Computed values

When the reaction O-H* + MoOCl4 → O-MoCl4(OH)* on amorphous Ta2O5 surface with an OH density of 4.7 nm⁻² (cell footprint 1.27 nm², gas pressure set to 10 Pa) is calculated with transition-state theory on ωB97M-V//r2SCAN+rVV10 (remark: r2SCAN+rVV10 missed its lab check on sticking probabilities; includes a surface proton's move; one patch of a glass that a learned potential made; the slab has a lower form; with estimated vibrations), the decadic logarithm of the rate coefficient in s⁻¹ for reaction out of the adsorbed state at 250 °C is 3.1.

When the reaction O-H* + SiMe3(NMe2) → O-SiMe3* + HNMe2 (SiMe3(NMe2) = (dimethylamino)trimethylsilane) on GaN(0001), with OH on three in four of the top Ga atoms and H2O on the rest (1.05 nm² cell, gas at 10 Pa) is calculated with transition-state theory on rev-vdW-DF2//r2SCAN+rVV10 (remark: this method missed its lab check on sticking probabilities; the polar slab has an unscreened field; the saddle may be that of another motion; the slab has a lower form; with estimated vibrations), the decadic logarithm of the rate coefficient in s⁻¹ for reaction out of the adsorbed state at 250 °C is -5.1.

We ran transition-state theory on rev-vdW-DF2//r2SCAN+rVV10 on the reaction BuSH → SBu* + H* (by S-H scission; BuSH = butanethiol) on amorphous TiO2 surface with an OH density of 4.1 nm⁻² (cell footprint 1.46 nm², gas pressure set to 10 Pa) (remark: this method missed its lab check on sticking probabilities; one patch of a glass that a learned potential made; with estimated vibrations) and found that its decadic logarithm of the rate coefficient in s⁻¹ for reaction out of the adsorbed state at 250 °C is 9.0.

We ran transition-state theory on ωB97M-V//r2SCAN+rVV10 on the reaction Ru(chd)(CO)3 → Ru(chd)(CO)2* + CO (Ru(chd)(CO)3 = tricarbonyl(1,3-cyclohexadiene)ruthenium) at a full inhibitor layer of butylphosphonic acid (bound by BuPO3H2 + OH* → PC4H10O3* + H2O; 3.4 per nm²) on amorphous SiO2 surface with an OH density of 4.1 nm⁻² (cell footprint 1.45 nm², gas pressure set to 10 Pa) (remark: not checked against measurements; from a constrained structure, not a true saddle; one patch of a glass that a learned potential made; the slab has a lower form; with estimated vibrations) and found that its decadic logarithm of the rate coefficient in s⁻¹ for reaction out of the adsorbed state at 250 °C is -24.7.

When the reaction [C2H3O2]* + Hf(MeCp)2Me(OMe) → Me* + [C2H3O2]Hf(MeCp)2(OMe) (Hf(MeCp)2Me(OMe) = methoxo(methyl)bis(methylcyclopentadienyl)hafnium) at a full inhibitor layer of acetic acid (bound by AcOH + NH2* → C2H3O2* + NH3; 4.3 per nm²) on amorphous Si3N4 with 4.3 NH2 and 4.3 NH per 100 Å² of surface (cell footprint 1.16 nm², gas pressure set to 10 Pa) is calculated with transition-state theory on ωB97M-V//r2SCAN+rVV10 (remark: not checked against measurements; an unconfirmed saddle; its edge-sharing tetrahedra may be unusually reactive; one patch of a glass that a learned potential made; the slab has a lower form; with estimated vibrations), the decadic logarithm of the rate coefficient in s⁻¹ for reaction out of the adsorbed state at 250 °C is -16.4.

We ran transition-state theory on rev-vdW-DF2//r2SCAN+rVV10 on the reaction Hf(NMe2)4 → C8H23HfN4* + H* (by C-H scission; Hf(NMe2)4 = tetrakis(dimethylamido)hafnium) at a full inhibitor layer of butanethiol (bound by BuSH → C4H9S* + ½ H2; 6.1 per nm²) on clean copper (111) surface (cell footprint 1.48 nm², gas pressure set to 10 Pa) (remark: not checked against measurements; a surface atom is drawn up, over an unknown barrier; from a constrained structure, not a true saddle; with estimated vibrations) and found that its decadic logarithm of the rate coefficient in s⁻¹ for reaction out of the adsorbed state at 250 °C is -27.9.

When the reaction O-H* + Hf(MeCp)2Me(OMe) → O-Hf(MeCp)2(OMe)* + CH4 (Hf(MeCp)2Me(OMe) = methoxo(methyl)bis(methylcyclopentadienyl)hafnium) at a full inhibitor layer of butylphosphonic acid (bound by BuPO3H2 + OH* → PC4H10O3* + H2O; 3.3 per nm²) on amorphous HfO2 surface with an OH density of 6.7 nm⁻² (cell footprint 1.19 nm², gas pressure set to 10 Pa) is calculated with transition-state theory on optB88-vdW//r2SCAN+rVV10 (remark: not checked against measurements; a spectator ligand has slipped on or left its metal; an unconfirmed saddle; one patch of a glass that a learned potential made; with estimated vibrations), the decadic logarithm of the rate coefficient in s⁻¹ for reaction out of the adsorbed state at 250 °C is -13.1.

We ran transition-state theory on ωB97M-V//r2SCAN+rVV10 on the reaction BCl3 → BCl2* + Cl* on Si(100) (2×1) reconstructed surface with every dimer atom capped by one H (cell footprint 1.18 nm², gas pressure set to 10 Pa) (remark: r2SCAN+rVV10 missed its lab check on sticking probabilities; with estimated vibrations) and found that its decadic logarithm of the rate coefficient in s⁻¹ for reaction out of the adsorbed state at 250 °C is -7.9.

We ran transition-state theory on rev-vdW-DF2//r2SCAN+rVV10 on the reaction [C4H7O2]* + Hf(NMe2)4 → NMe2* + [C4H7O2]Hf(NMe2)3* (Hf(NMe2)4 = tetrakis(dimethylamido)hafnium) at a full inhibitor layer of butanoic acid (bound by nPrCOOH → C4H7O2* + ½ H2; 6.3 per nm²) on clean ruthenium (0001) surface (cell footprint 1.57 nm², gas pressure set to 10 Pa) (remark: not checked against measurements; a surface atom is drawn up, over an unknown barrier; from a constrained structure, not a true saddle; its electronic state is in doubt; with estimated vibrations) and found that its decadic logarithm of the rate coefficient in s⁻¹ for reaction out of the adsorbed state at 250 °C is -79.3.

We ran transition-state theory on rev-vdW-DF2//r2SCAN+rVV10 on the reaction [C6H13S]* + HfCp(NMe2)3 → NMe2* + [C6H13S]Hf(C5H5)(NMe2)2 (HfCp(NMe2)3 = (cyclopentadienyl)tris(dimethylamido)hafnium) at a full inhibitor layer of hexanethiol (bound by HexSH → C6H13S* + ½ H2; 6.1 per nm²) on clean tungsten (110) surface (cell footprint 1.48 nm², gas pressure set to 10 Pa) (remark: not checked against measurements; from a constrained structure, not a true saddle; with estimated vibrations) and found that its decadic logarithm of the rate coefficient in s⁻¹ for reaction out of the adsorbed state at 250 °C is -131.3.

We ran transition-state theory on HSE06-D3(BJ)//r2SCAN+rVV10 on the reaction HBpin → B(pin)* + H* (HBpin = pinacolborane) on amorphous Al2O3 surface with an OH density of 7.2 nm⁻² (cell footprint 1.11 nm², gas pressure set to 10 Pa) (remark: r2SCAN+rVV10 missed its lab check on sticking probabilities; includes a surface proton's move; one patch of a glass that a learned potential made; the slab has a lower form; with estimated vibrations) and found that its decadic logarithm of the rate coefficient in s⁻¹ for reaction out of the adsorbed state at 250 °C is 4.4.

We ran transition-state theory on rev-vdW-DF2//r2SCAN+rVV10 on the reaction O-H* + MoCl5 → O-MoCl4* + HCl at a full inhibitor layer of butanethiol (bound by BuSH + OH* → C4H9S* + H2O; 4.1 per nm²), less one molecule per cell, on W native oxide, modeled as a-WO3 with 4.1 OH/nm² (cell footprint 1.46 nm², gas pressure set to 10 Pa) (remark: not checked against measurements; from a constrained structure, not a true saddle; one patch of a glass that a learned potential made; the constraint may raise the top; the true top may be higher; with estimated vibrations) and found that its decadic logarithm of the rate coefficient in s⁻¹ for reaction out of the adsorbed state at 400 °C is -0.9.